Compound; System; Functional; Remark; C 1s binding energy (referenced to the vacuum level of the adsorbate-free surface, calibrated to one measured line) [eV]
hydroxylated monoclinic HfO2(-111), with 2.3 terminal OH, 2.3 bridging OH and 2.3 H2O per nm²; "C atom (in C5H7O2; bonded to O and 2 C; one of 2 alike) of reacted acetylacetone (enol) (split into C5H7O2 (on Hf) and H (on O)), coverage 0.76 per nm²"; HSE06 ΔSCF on r2SCAN+rVV10 geometries; "its lab check passed, but had no case like this; other products may be lower"; 292.05